## ZrPt2Se6 (space group P-3m1), at 8 GPa
HSE06+D3(BJ) results
volume per atom: 18.8 Å³/atom

## Sr2YAgSe4 (space group P2/m, #10)
SevenNet-l3i5 (machine-learned potential) results
volume per atom: 27.7 Å³/atom

## Cs2SN2 (space group R-3m, #166)
r²SCAN results
min. optical phonon freq. at Γ (imag. as negative): 63.59 1/cm

## CaN6 (space group Fddd, #70), keeping the SrN6 lattice
HSE results
calculated minimum direct band gap: 4.641 eV